Li2Ga2SiS6 (Cc, No. 9)
functional: HSE06
lattice constant a: 11.68 Å
lattice parameter b: 7.122 Å
lattice constant c: 11.61 Å
volumetric mass density: 2.707 g/cm3
mean NN distance: 2.244 Å
β angle of the conventional unit cell: 108.2 °

Ca4Cd2As2BiSb (Cm, No. 8), constrained to the Ca4Mg2As2BiSb lattice
functional: PBEsol+D3
me*: 0.09 m₀

AuPd2InSn4 (P-3m1, No. 164)
functional: r2SCAN
volumetric mass density: 9.139 g/cm3
mean NN distance: 2.755 Å
lattice constant a: 4.357 Å
lattice constant c: 11.04 Å
⟨d⟩ from the Pd site to its 8 NNs: 2.769 Å

VMoSe3Te (Cm, No. 8)
functional: rev-vdW-DF2
near-Fermi-level density of states (DOS, window half-width ≈ 0.2 eV): 0.475 states/eV per atom

WTiPt2 (Cmmm, No. 65)
functional: r2SCAN
average volume per atom: 15.2 Å³/atom

CsTcBr6 (R-3m, No. 166)
functional: r2SCAN
near-Fermi-level density of states (DOS, window half-width ≈ 0.2 eV): 1.225 states/eV per atom

CaAgTeCl (R-3m, No. 166)
functional: r2SCAN
calculated minimum direct band gap: 2.213 eV

K2TaAlO6 (Fm-3m, No. 225), -1.5% uniaxial strain parallel to [001]
functional: SOGGA
average volume per atom: 11.7 Å³/atom